First-principles data

* a single Na adatom on bare NiSi(010), in the setting Pnma, whose b is the shortest axis: r2SCAN+rVV10 (remark: this method missed its lab check on barriers; the thin slab distorts; the surface is metastable, as it has a lower form) adatom migration barrier for hopping in the most favorable direction 0.213 eV
* single cobalt adatom on Ta(110) whose surface layer is a quarter Ir: RPBE (remark: not checked against measurements; the added element's arrangement is assumed) adatom migration barrier for hopping in the most favorable direction 0.683 eV
* B/1T-SnS2 monolayer (single adatom): DFT (PBEsol) (remark: the same calculation in r2SCAN+rVV10 missed its lab check on barriers) adatom migration barrier for hopping in the most favorable direction 1.955 eV
* Co/Ru(0001) (single adatom, 1.5% biaxial compression): RPBE (remark: not checked against measurements) adatom migration barrier for hopping in the most favorable direction 0.225 eV
* single Nb adatom on clean GaN(10-10): r2SCAN+rVV10 (remark: this method missed its lab check on barriers; the adatom is metastable, as it's lower once it enters or rearranges the surface; assumes that the spin changes freely along the path) adatom migration barrier for hopping in the most favorable direction 1.265 eV, adatom migration barrier for hopping in the second most favorable direction 3.155 eV
* isolated Pt atom on a MoS2 monolayer under 3% in-plane biaxial tensile strain: HSE06//r2SCAN+rVV10 (remark: the same calculation in r2SCAN+rVV10 missed its lab check on barriers) adatom migration barrier for hopping in the most favorable direction 0.662 eV
* one adsorbed Al atom on an V(110) substrate: r2SCAN+rVV10 (remark: this method missed its lab check on barriers; the slab's magnetism may be an artefact) adatom migration barrier for hopping in the most favorable direction 0.109 eV
* S/1T-PtS2 monolayer (single adatom): rev-vdW-DF2 (remark: the same calculation in r2SCAN+rVV10 missed its lab check on barriers) adatom migration barrier for hopping in the most favorable direction 1.287 eV
* one adsorbed V atom on an Rh(111) substrate: RPBE (remark: the same calculation in r2SCAN+rVV10 missed its lab check on barriers) adatom migration barrier for hopping in the most favorable direction 0.373 eV
* Ge monomer on Os(0001): DFT (PBEsol) (remark: the same calculation in r2SCAN+rVV10 missed its lab check on barriers) adatom migration barrier for hopping in the most favorable direction 0.251 eV
* single Sb adatom on clean α-Al2O3(0001): r2SCAN+rVV10 (remark: this method missed its lab check on barriers) adatom migration barrier for hopping in the most favorable direction 0.583 eV
* a single Y adatom on bare InP(110): r2SCAN+rVV10 (remark: this method missed its lab check on barriers; a lower site may have been missed; the adatom is metastable, as it's lower once it enters or rearranges the surface; it may sink or react before it hops; it lies within the top layers, so is no ordinary adatom) adatom migration barrier for hopping in the most favorable direction 0.809 eV, adatom migration barrier for hopping in the second most favorable direction 1.521 eV
* single In adatom on clean NiAl(110): r2SCAN+rVV10 (remark: this method missed its lab check on barriers) adatom migration barrier for hopping in the most favorable direction 0.047 eV
* a single Cu adatom on Ge(100)-(2×1), with one H on each dimer atom: DFT (PBEsol) (remark: the same calculation in r2SCAN+rVV10 missed its lab check on barriers; the adatom is metastable, as it's lower once it enters or rearranges the surface; it may sink or react before it hops) adatom migration barrier for hopping in the most favorable direction 0.250 eV, adatom migration barrier for hopping in the second most favorable direction 0.553 eV
* single molybdenum adatom on Cu(111) whose surface layer is a quarter Cr: RPBE (remark: not checked against measurements; the search for paths was incomplete; functionals disagree on its spin; the added element's arrangement is assumed) adatom migration barrier for hopping in the most favorable direction 0.778 eV, exchange diffusion barrier with a surface atom 1.143 eV
* a single Na adatom on monolayer WS2: r2SCAN+rVV10 (remark: this method missed its lab check on barriers) adatom migration barrier for hopping in the most favorable direction 0.078 eV
* single cobalt adatom on Mo(110) whose surface layer is a quarter Ru: DFT (PBEsol) (remark: not checked against measurements; functionals disagree on its spin; the added element's arrangement is assumed) adatom migration barrier for hopping in the most favorable direction 0.607 eV
* a single Mn adatom on W(110) under 1.5% of biaxial compression: RPBE (remark: not checked against measurements) adatom migration barrier for hopping in the most favorable direction 0.339 eV
* single cobalt adatom on Al(111) whose surface layer is a quarter Ti: RPBE (remark: not checked against measurements; the adatom is metastable, as it's lower once it enters or rearranges the surface; functionals disagree on its spin; the added element's arrangement is assumed) adatom migration barrier for hopping in the most favorable direction 0.437 eV
* single Ni adatom on Si(100)-(2×1), with one OH and one H on each dimer, and every OH on the same side of the row: rev-vdW-DF2 (remark: the same calculation in r2SCAN+rVV10 missed its lab check on barriers; it lies within the top layers, so is no ordinary adatom; the saddle lies beneath the surface) adatom migration barrier for hopping in the most favorable direction 0.628 eV
* O monomer on Hf(0001): DFT (PBEsol) (remark: the same calculation in r2SCAN+rVV10 missed its lab check on barriers) adatom migration barrier for hopping in the most favorable direction 0.846 eV